Simulation summary

Crystal, System, Functional, Effective coordination number of Ti, Average bond length lav of Ti [Å], Effective coordination number of N, Average bond length lav of N [Å]
zinc blende Al0.75Sc0.25N with Zn on 8.33% of the cation sites and Ti on 8.33% of the cation sites, "stress-free, one quasi-random Al28Sc12Ti4Zn4N48 cell", r2SCAN+rVV10, 3.9, 1.924, 3.8, 1.945